When a (010)-oriented ZrTiSi2 surface [Pmn21] (13.4 Å thick layer) is calculated with PBEsol, the vacuum work function is 2.65 eV.
When an atomically thin sheet of ZnSiCS [R3m] (3-layer slab) is calculated with PBE+D3(BJ) (remark: doubtful), the vacuum work function is 3.79 eV.